{"compound": "three-step thermal ALD of Mo on the Mo(110) surface with sequential MoO2I2, NH3 and H2 exposures", "system": "doses: 10 Pa for 2 s then 100 Pa for 10 s then 100 Pa for 10 s, with 5 s purges", "method": "a mean-field microkinetic model on optB88-vdW//rev-vdW-DF2 (worse than guessing on published processes)", "remark": "this model missed its lab check; saturation is unsure, as dense layers rebuild the surface; no growth of Mo, with solid MoN favoured; that may be false, as this functional puts deposition too far uphill; not yet steady", "net Mo loading per cycle at T = 200 °C [atoms/nm²]": 0.015}
{"compound": "thermal ALD of MoSi2 on Si-terminated tetragonal MoSi2(112) from MoF6, then SiHCl3, then H2", "system": "doses: 10 Pa for 2 s then 100 Pa for 10 s then 100 Pa for 10 s, with 5 s purges", "method": "a mean-field microkinetic model on r²SCAN+rVV10//rev-vdW-DF2 (worse than guessing on published processes)", "remark": "this model missed its lab check; saturation is unsure, as dense layers rebuild the surface; no growth of MoSi2; that may be false, as this functional puts deposition too far uphill; not yet steady", "net Mo loading per cycle at T = 400 °C [atoms/nm²]": 0.00, "net Si loading per cycle at T = 400 °C [atoms/nm²]": 0.00}
{"compound": "MoCl4/SiH4 thermal ALD of Mo3Si (MoCl4 dosed first) on Si-terminated Mo3Si(110)", "system": "doses: 10 Pa for 2 s then 100 Pa for 10 s, with 5 s purges", "method": "a mean-field microkinetic model on r²SCAN+rVV10//rev-vdW-DF2 (worse than guessing on published processes)", "remark": "this model missed its lab check; some by-products' volatility is assumed; self-limited growth, off the film's composition", "net Mo loading per cycle at T = 100 °C [atoms/nm²]": 0.26, "net Si loading per cycle at T = 100 °C [atoms/nm²]": 0.52, "net Mo loading per cycle at T = 200 °C [atoms/nm²]": 11, "net Si loading per cycle at T = 200 °C [atoms/nm²]": 22}